1. NaBa3O2 (P21/m), (10-1) surface: r²SCAN surface formation energy 0.18 J/m^2
2. Th<sub>5</sub>Rh<sub>2</sub> (C2/c, #15), (100) face: r²SCAN surface formation energy 1.27 J/m^2
3. Mg<sub>3</sub>CdSe<sub>4</sub> (Pmn2<sub>1</sub>, #31), (110) face: r²SCAN surface formation energy 0.46 J/m^2
4. Hf<sub>2</sub>MnIr (Fm-3m, #225), (110) face, non-spin-polarized: r²SCAN surface formation energy 2.58 J/m^2
5. Fe<sub>13</sub>Si<sub>2</sub> (P-1, #2), (-211) face: r²SCAN surface formation energy 2.35 J/m^2
6. orthorhombic perovskite TmRhO<sub>3</sub>, (121) face: r2SCAN+rVV10 surface formation energy 2.16 J/m^2
7. Gd<sub>3</sub>Pd<sub>4</sub> (R-3, #148), (10-10) face: r²SCAN surface formation energy 1.18 J/m^2
8. Mn<sub>8</sub>Rh (I4/mmm, #139), (101) face: r²SCAN surface formation energy 1.80 J/m^2
9. RhCd<sub>2</sub>Pb (Fm-3m, #225), (100) face: r²SCAN (remark: perhaps lowered by a distortion) surface formation energy 0.17 J/m^2
10. CdMn<sub>4</sub>Se<sub>8</sub> (F-43m, #216), (100) face: r²SCAN surface formation energy 0.24 J/m^2
11. LiNb<sub>2</sub>O<sub>5</sub> (Cmcm, #63), (130) face: r²SCAN surface formation energy 0.95 J/m^2
12. HfTi<sub>2</sub>Sn (Cmcm, #63), (001) face: r²SCAN surface formation energy 1.75 J/m^2
13. CoAs<sub>2</sub>O<sub>6</sub> (P-31m, #162), (10-12) face: r²SCAN surface formation energy 0.84 J/m^2
14. YSc<sub>3</sub>O<sub>6</sub> (Ia-3, #206), (111) face: r2SCAN+rVV10 surface formation energy 1.25 J/m^2
15. Li<sub>2</sub>SnSe<sub>3</sub> (Cc, #9), (100) face: r2SCAN+rVV10 surface formation energy 0.39 J/m^2
16. CuNbO<sub>3</sub> (R3c, #161), (10-10) face: r2SCAN+U surface formation energy 0.79 J/m^2
17. ScNbP (Pnma, #62), (210) face: r²SCAN surface formation energy 1.84 J/m^2
18. CrFeAs<sub>2</sub> (Pnnm, #58), (010) face: r²SCAN (remark: perhaps lowered by a distortion) surface formation energy 1.04 J/m^2
19. Ba4P2O (Cmce), (100) surface: r2SCAN+rVV10 surface formation energy 0.61 J/m^2
20. La<sub>3</sub>BiO<sub>6</sub> (P2<sub>1</sub>/c, #14), (31-2) face: r²SCAN surface formation energy 0.50 J/m^2
21. Mg<sub>5</sub>Ag<sub>3</sub> (I4/mcm, #140), (321) face: r²SCAN surface formation energy 0.91 J/m^2
22. ZrTiW<sub>4</sub> (F-43m, #216), (210) face: r²SCAN surface formation energy 3.25 J/m^2
23. LaHg<sub>2</sub> (P6/mmm, #191), (11-22) face: r²SCAN surface formation energy 0.76 J/m^2
24. Ca<sub>2</sub>MnSnO<sub>6</sub> (P2<sub>1</sub>/c, #14), (012) face: r2SCAN+U surface formation energy 1.61 J/m^2
25. W<sub>3</sub>Ni<sub>2</sub>N (P4<sub>1</sub>32, #213), (100) face, non-spin-polarized: r²SCAN surface formation energy 2.95 J/m^2
26. magnesium pyroborate (P-1, #2), (10-2) face: r²SCAN surface formation energy 0.60 J/m^2
27. tetragonal dichromium boride, (110) face, non-spin-polarized: r²SCAN surface formation energy 4.12 J/m^2
28. perovskite-type PrRh3B, (100) surface plane: r²SCAN surface formation energy 2.01 J/m^2
29. Li2Ca6Zn (Fmmm), (010) surface: r²SCAN surface formation energy 0.50 J/m^2
30. Hf<sub>3</sub>SnO<sub>8</sub> (P1, #1), (11-1) face: r²SCAN surface formation energy 1.35 J/m^2
31. Ti<sub>4</sub>NiC<sub>2</sub> (Cmcm, #63), (130) face, non-spin-polarized: r²SCAN surface formation energy 2.11 J/m^2
32. TaFeAs (Pnma), (101) surface: r²SCAN surface formation energy 1.83 J/m^2